DFT results

Formula; Space group; System; Theory; Remark; Surface energy [J/m2]
NiAsSe; P213; (001) surface, 8.8 Å film; DFT-r2SCAN; doubtful: it includes the strain energy of another functional's geometry; 0.53
orthorhombic ZnBi; Pbca; (001) surface plane, film thickness 12.3 Å; DFT-r2SCAN; doubtful: it includes the strain energy of another functional's geometry; 0.26
hexagonal zirconium(III) nitride; P63/mmc; (10-10) surface plane, film thickness 10.9 Å; DFT-PBE; -; 2.09
orthorhombic Rh3Te2; Cmcm; (100) surface plane, film thickness 5.5 Å; PET-OMat-S (machine-learned potential); -; 0.81
trigonal BaCd2P2; P-3m1; (11-20) surface plane, film thickness 4.5 Å; DFT-r2SCAN; -; 0.64
YScAlN3; C2/m; (100) surface, 14.4 Å film; DFT (LDA); doubtful: it includes the strain energy of another functional's geometry; 2.53
YPt2Si2; P4/nmm; (100) surface, 6.3 Å film; DFT-PBE; -; 1.35
rock-salt barium monosulfide; Fm-3m; (110) surface plane, film thickness 6.7 Å; DFT-PBE; -; 0.75
monoclinic sodium metaantimonite; C2/c; (001) surface plane, film thickness 6.6 Å; DFT-PBEsol; -; 0.48
orthorhombic ordered Ga0.2Al0.8As; Imm2; (100) surface plane, film thickness 4.0 Å; DFT-PBEsol; -; 0.66
rhombohedral ordered Ga0.5Al0.5As0.5Sb0.5; R3m; (11-20) surface plane, film thickness 4.2 Å; AM05; doubtful: it includes the strain energy of another functional's geometry; 0.46
orthorhombic WRuO4; Cmmm; (010) surface plane, film thickness 13.7 Å; DFT-PBEsol; -; 1.20
rhombohedral PdPtTe2; R3m; (11-20) surface plane, film thickness 4.0 Å; PET-OMAD-S (machine-learned potential); -; 0.64
zinc-blende indium monoantimonide; -; (110) surface plane, film thickness 11.5 Å; PET-OMat-S (machine-learned potential); -; 0.35
orthorhombic HfMoSi; Pnma; (010) surface plane, film thickness 6.9 Å; PET-OMat-S (machine-learned potential); -; 2.56
tetragonal BiYO2Te; I4mm; (100) surface plane, film thickness 7.8 Å; r2SCAN+SOC; doubtful: it includes the strain energy of another functional's geometry; 0.73